Simulation summary

1. YIn2Ga2N5 in Immm: r²SCAN V/N 11.8 Å^3/atom
2. Zn7S2Te5 in R3m: Stillinger-Weber (force field) K_0 78 GPa
3. Pb5S2SeTe2 in I4mm, +1.6% biaxial strain in the (110) plane: BLYP electron effective mass 1.49 m₀
4. Pb2Sn2HgS5 in Cm, +1.5% biaxial (001) strain at constant perpendicular cell length: GGA-PBEsol hole conductivity effective mass (directional harmonic mean) 0.257 m₀, strain energy 3.220 meV per atom, mean in-plane stress σ_∥ (positive = tensile) 1.415 GPa
5. Cd4Ag4Bi3Sb in I4mm: GGA-PBEsol K_0 65 GPa
6. Sc6ZnAl5 in Cmmm: PET-OMat-S (machine-learned potential) V/N 19.3 Å^3/atom
7. Mg2Cd2ZnSe5 in R3m: MACE-MPA-0 (machine-learned potential) enthalpy of formation -0.76 eV atom⁻¹
8. TaWRh4Ni2 in P1: r²SCAN volumetric mass density 13.72 g cm⁻³, mean NN distance 2.614 Å, lattice parameter a 6.886 Å, lattice constant b 6.887 Å, c-axis lattice parameter 6.904 Å
9. Cu5Al6 in Immm: HSE12s V/N 14.0 Å^3/atom
10. MnRh2S4 in Fd-3m: vdW-DF2 hole conductivity effective mass (directional harmonic mean) 1.291 m₀, shear modulus (VRH average) 36.90 GPa, isotropic Young's modulus in the Voigt–Reuss–Hill (VRH) scheme 95.81 GPa, maximum atom-resolved spin moment 3.898 μB, ν_H 0.298
11. RbLiRhF6 in P312: AM05 V/N 16.9 Å^3/atom
12. MgPbP2 in I-42d, +1.6% strain applied along the [001] axis: HSE electron effective mass 0.11 m₀